Computed values

NaLi5(CO3)3 (P1)
functional: DFT-HSE06
formation energy: -1.93 eV/atom